## LiTaO2 (P63/mmc)
r2SCAN meta-GGA results
volume: 9.5 Å³/atom

## tetragonal TiVO4 (I-4m2), (001) biaxial strain, ε = +1.5%
r2SCAN meta-GGA results
net magnetic moment: 0.17 μB/atom

## tetragonal Cs2SnCl2At2 (I4/mmm), at p = 2 GPa
HSE12 results
mean electron effective mass: 0.25 m_e

## monoclinic Ca3MgGe6 (Pm)
r2SCAN meta-GGA results
volume: 26.5 Å³/atom

## orthorhombic Ti6Nb3FeCo2 (Cmmm)
DFT (PBEsol) results
density of states within about 0.4 eV of the Fermi level: 0.966 states/eV per atom
spin polarisation near the Fermi level: 1.24 %
largest spin moment on one atom: 0.527 μB

## triclinic W3RuS4 (P-1)
DFT (PBEsol) results
bulk modulus: 170 GPa

## Cs2MgSi (Cmcm)
r2SCAN meta-GGA results
theoretical band gap: 0.52 eV

## 9R-barium metasilicate, (0001) biaxial strain, ε = +1.5%
HSE03 results
theoretical smallest direct gap: 4.977 eV